the reaction O2* → 2 O* on Rh(211) precovered with 7.5 O per nm² (1.07 nm² cell) was studied in rev-vdW-DF2 (remark: this method missed its lab check on clean surfaces' barriers; an adsorbed state may be short-lived; the layer rearranges into a higher form than its reference, and a lower one may exist; no saddle, as the path falls straight to the products), where its forward barrier on the proposed reaction coordinate, measured from the adsorbed reactant equals 0.05 eV.
An O atom (neighbours Zn at 1.92 Å (which has 4 O), Ga at 2.07 Å (5 O), Zn at 2.24 Å (5 O), In at 2.30 Å (5 O), In at 2.34 Å (5 O); 2.88 Å from the defect) at an O vacancy (charge +2; the missing O was bonded to 3 In and 1 Zn; nearest metals In at 2.3 Å, In at 2.3 Å, In at 2.4 Å, Zn at 2.8 Å and Zn at 3.3 Å) in a-InGaZnO (In:Ga:Zn = 2:1:3) (broadening = 1 eV, energy calibrated to expt. ZnO peak) was studied in r2SCAN with a full core hole (remark: such values missed their lab check; a learned potential made the glass), where its O K-edge absorption threshold (taken at a cross-section of 0.25 Mb) equals 531.65 eV, its absorption-weighted mean photon energy ⟨E⟩ at the O K edge from 528 to 548 eV equals 538.57 eV, its 1st peak energy in O K-XANES (of 4 peaks) equals 533.1 eV, its O K-edge absorption peak energy (2nd of 4 peaks) equals 535.1 eV, its energy of the 3rd of 4 absorption maxima at the oxygen K edge equals 540.0 eV and its E$_{peak}$ (O K-edge XAS, peak 4 of 4) equals 547.3 eV.
Sr on La's site in hexagonal La2O3 (P-3m1) (net spin 2 μB at charge +1 and 1 μB at charge 0) was studied in HSE06 hybrid DFT (remark: the same atoms are lower as another defect; the host itself traps this carrier about as well), where its (0/+) level relative to the valence band maximum equals 0.39 eV and its (0/+) level's depth below the conduction band minimum equals 4.84 eV.
Ru(EtCp)(dmpd) adsorbed on Ru(10-15) precovered with 5.9 NH per nm² (1.69 nm² cell, dmpd: 2,4-dimethylpentadienyl) was studied in optB88-vdW//rev-vdW-DF2 (remark: the search may have missed a lower arrangement of the layer; a rough estimate, and no saddle; the path's top lies elsewhere), where its E$_{barrier}$ for adlayer penetration, from the gas phase equals 0.72 eV.
Within harmonic transition-state theory on optB88-vdW//rev-vdW-DF2, the reaction Al(N(CH3)3)* → Al* + N(CH3)3* on Al-terminated D023-ZrAl3(110) (remark: the same calculation in rev-vdW-DF2 missed its lab check on barriers) is found to have a log10(k$_{1}$/s⁻¹), forward step, T = 200 °C of 9.8, a log10(k$_{1}$/s⁻¹), forward step, T = 300 °C of 10.4, a log10(k$_{1}$/s⁻¹), forward step, T = 400 °C of 10.9 and a log₁₀(k_−1/s⁻¹), reverse step, per site with θ = 1 for each reacting adsorbate, T = 300 °C of 7.4.
Within HSE06 on r2SCAN geometries, an O atom (bonded to 3 Ga; 3.62 Å from the defect) at interstitial H (charge -1; as a hydroxyl; nearest metals Ga at 2.3 Å, Ga at 2.5 Å, Ga at 2.7 Å, Ga at 2.8 Å and Ga at 3.0 Å) in non-crystalline Ga$_{2}$O$_{3}$ (remark: such values missed their lab check; a learned potential made the glass; metals trap two of the electrons; includes a lasting rearrangement of the glass) is found to have a ¹⁷O NMR quadrupolar coupling parameter C_Q of 5.96 MHz.
the rupture of the Si–N linkage upon OH⁻ attack on Si(NH$_{2}$)$_{3}$–NH$_{2}$ (a molecular model of silicon nitride) in aqueous media (etchant 1 mol dm⁻³, 1 additional explicit solvent water, associative mechanism) was studied in DLPNO-CCSD(T)/CBS//B3LYP-D4 plus ωB97M-V/SMD solvation (remark: this method missed its lab check; a structure keeps a stray imaginary mode; with so few waters the separated reactants lie too high, so the etchant seems too reactive), where its ΔG$_{RC}$ relative to isolated reactants (T = 25 °C) equals 23.2 kJ mol⁻¹.
A complex of a Cl-on-O substitution and a Ta-on-Zr substitution in monoclinic ZrO$_{2}$ (P2$_{1}$/c) (charge 0, spin 1, on the O site with 3 Zr at a mean 2.09 Å, about C1 symmetry, nucleus: Zr with 7 O at 2.05 to 2.28 Å, 3.19 Å from the atom with the most spin) was studied in r2SCAN on HSE06 geometries, where its net spin within the atom's Voronoi cell equals 0.065 electrons.
Within r2SCAN meta-GGA, O$_{\mathrm{i}}$ diffusion in ZrB$_{2}$ (P6/mmm) (at the top of the highest barrier on the 3D diffusion pathway, 2 B and 3 Zr neighboring O) is found to have a minimum O-B distance of 1.88 Å, a minimum O-Zr distance of 1.97 Å, a distance between the O atom and the closest B site of the perfect lattice of 1.78 Å and a site-to-site distance d for the O jump of 0.98 Å.
Within CCSD(T)//ωB97X-D3(BJ), the process e⁻ + Sn(OH)(Me-amd)(g) → Sn(OH)⁺(g) + Me-amd(g) + 2 e⁻ (Me-amd: N,N'-dimethylacetamidinato) (remark: not checked against measurements) is found to have a 0 K thermochemical threshold energy of 10.30 eV.
Within LAK on r2SCAN geometries, SiGe:Se (F-43m, N_Se = 7.3×10²⁰ cm⁻³, 3.12% of Si sites) (periodically doped ordered alloy, neutral dopants in the -43m-symmetric configuration, cell held at the pristine r2SCAN size and shape, no spin-orbit interaction) (remark: not checked against measurements; a negative gap means that bands overlap; its carriers are neither clearly free nor bound) is found to have a theoretical energy gap between the highest occupied and lowest unoccupied bands of the doped cell on the k-point mesh of -0.015 eV.
the reaction cyclo[CH(SiH)CHCHCHCH]* → cyclo[CH(Si)CHCHCHCH]* + H* on Ni/Si-terminated NiSi(010) (axes b < a < c) was studied in harmonic transition-state theory on optB88-vdW//rev-vdW-DF2 (remark: the same calculation in rev-vdW-DF2 missed its lab check on barriers), where its log₁₀(k_−1/s⁻¹), reverse step, per site with θ = 1 for each reacting adsorbate, T = 300 °C equals 8.0.
The reaction O-H* + SiH(NMe2)3 → O-SiH(NMe2)2* + HNMe2 (first ligand exchange) on hydroxylated m-HfO$_{2}$(001) surface with 7.6 nm⁻² of bridging OH (in-plane supercell area of 1.06 nm²) was studied in r2SCAN+rVV10, where its ε$_{HOMO}$ of the starting slab relative to the vacuum level equals -7.11 eV, its energy of the slab's lowest unoccupied state relative to the vacuum level before reaction equals -2.31 eV and its change in outward dipole moment per cell from the initial surface to the transition state equals 0.35 e Å.
gaseous SnCl2 (name: tin dichloride) was studied in binary-encounter-Bethe (BEB) theory on G0W0 levels//ωB97X-D3(BJ) (remark: not checked against measurements), where its Maxwellian electron-impact ionization rate coefficient at T$_{e}$ = 2 eV equals 3.3e-16 m³/s, its Maxwellian electron-impact ionization rate coefficient at T$_{e}$ = 3 eV equals 2.8e-15 m³/s, its Maxwellian electron-impact ionization rate coefficient at T$_{e}$ = 5 eV equals 1.8e-14 m³/s and its Maxwellian electron-impact ionization rate coefficient at T$_{e}$ = 10 eV equals 9e-14 m³/s.
Within HSE06 hybrid DFT, a complex of a N-on-O substitution and a Zn vacancy in ZnGaInO$_{4}$ (P2/m) (ordered cation arrangement, at the O site with 2 Ga and 2 Zn nearest neighbours, mean distance 2.03 Å, net magnetization 0 μB in charge state -1 and 1 μB in charge state -2, metastable structure in charge state -1) (remark: one charge is never the lowest (negative U); a lower electronic state was found) is found to have a mass-weighted atomic displacement between the relaxed -1 and -2 charge states of 2.12 amu^½ Å and a maximum ionic displacement between the -1 and -2 charge states of 0.11 Å.
Within DFT (PBEsol), diffusion of the pair of substitutional Al and a vacancy on Si sites along the (211) twin boundary in C11b WSi2 (remark: not checked against measurements) is found to have an E$_{m}$ along [1$\bar{2}$0] of 1.71 eV, an E$_{m}$ along [21$\bar{5}$] of 1.71 eV and a migration barrier along the easiest direction, referenced to bulk of 1.04 eV.
Within rev-vdW-DF2, F absorbed interstitially beneath the Si/Ti mixed-terminated (131) surface of C54-type TiSi$_{2}$ (with a < b < c, F at 1.4 atoms/nm², most stable configuration at most 2.15 Å beneath the surface) (remark: this method missed its lab check on pure metals; a host atom moved far off its site; metastable, as a structure with a displaced host atom lies lower) is found to have an E$_{abs}$ of F (gas ref. HF − 0.5 H$_{2}$, exothermic negative) of 0.89 eV and an energy relative to the adsorbed state F* of 2.94 eV.
A free-standing 0.44 nm diameter [110] nanowire of Ru2Al3 (I4/mmm) (5 atoms per repeat, as Al3Ru2, 300 K, current along the wire) was studied in PBEsol on rescaled r2SCAN geometries (remark: not checked against measurements; functionals differ widely on its moments; its moments gain little, and may vanish with more k-points), where its ballistic Landauer conductance equals 1.97 G₀, its Sharvin conductance per unit area equals 0.986 ×10¹⁵ S/m², its ballistic conductance per area normalized to the bulk value equals 1.90 and its σ/σ$_{bulk}$ in the constant relaxation time approximation with τ = τ$_{bulk}$ equals 1.02.
Within RPBE//rev-vdW-DF2, Al(CH$_{3}$)$_{3}$(ads) on (Al,Co)-terminated CoAl(110) with CO(ads) already present at 6.6 nm⁻² (in-plane cell area 0.91 nm²) (remark: the same calculation in rev-vdW-DF2 missed its lab check on clean surfaces; an adsorbed state may be short-lived; it may split as it lands; it binds differently on the clean surface) is found to have a change in adsorption energy relative to the clean surface (positive = weaker binding) of 0.74 eV.
Within B2GP-PLYP-D3(BJ)//ωB97X-D3(BJ), fragmentation of the vapor-phase THF complex LaCl$_{3}$(C4H8O) on electron capture into a LaCl$_{3}$⁻ ion and a THF molecule (thf: tetrahydrofuran) (remark: not checked against measurements) is found to have a 0 K thermochemical threshold energy of 0.03 eV.
Within DD-RSH-CAM, a Fe-on-Al substitution in ordered In$_{0.25}$Al$_{0.75}$P (P$\bar{4}$3m) (alloy with an ordered atomic arrangement) (remark: this method missed its lab check on levels) is found to have an emission FWHM at room temperature for electron capture in charge state 0 of 0.25 eV.
The recoil ejection of Ga from the surface of GaN(0001) with 0.75 ML Cl (three per four top-layer Ga atoms) (outward kick perpendicular to the surface on the Ga atom (3 Ga-N plus 2 Ga-Cl surface bonds, 2.12 Å below the top atom), 1.05 nm² supercell at 0 K) was studied in r2SCAN molecular dynamics (remark: not checked against measurements; may be off, as the trajectory didn't conserve energy well), where its estimated final outward KE of escaped GaCl$_{3}$ following a recoil of 7.093 eV equals 0.21 eV.
Within DFT (PBEsol), polar orthorhombic (Pca21) HfO2 with Mg on 6.25% of the cation sites and compensating vacancies on 3.12% of the O sites ((001) film at -2% biaxial strain, one quasi-random Hf30Mg2O62 cell, uniform polarization reversal with oxygen crossing the cation planes, through Pbcm) (remark: not checked against measurements) is found to have a ferroelectric switching barrier of 144.8 meV per formula unit, a total energy change on polarization reversal with the dopant configuration frozen of 16.9 meV per formula unit and a spontaneous polarisation along c, taken as half the switched charge of 69.0 μC/cm2.
the reaction [CuI(H$_{2}$O)$_{4}$]⁺ + I⁻ ⇌ [CuI$_{2}$(H$_{2}$O)$_{3}$] + H$_{2}$O in aqueous solution was studied in r2SCAN-D4/SMD//B3LYP-D4 with 12 explicit outer waters (remark: the same calculation in ωB97M-V/SMD missed its lab check; the method's mean absolute error on like measurements is 2.9 log units), where its log10 of the stability constant at 25 °C equals -0.7.